| Formula | System | Theory | Remark | Intrinsic-atomic-orbital (IAO) charge of Ge (ground state) [e] |
|---|---|---|---|---|
| pseudomorphic Si0.5Ge0.5 on Si(001) | Ge atom (bonded to 3 Si at 2.41 to 2.43 Å; 2.1 Å from the defect's centre; 1.9 Å into the Si0.5Ge0.5 from the interface) at a Si vacancy (charge -2; 0.7 Å into the Si0.5Ge0.5 from the interface) in a stack | HSE06 | one small model of the interface | -0.30 |